Simulation summary

1. RbIn (R3̄m): DFT (r2SCAN) (remark: the magnetic order is undecided) largest atomic moment 0.01 μB, magnetisation 0.01 T, size of the spin polarisation at Fermi level 14 %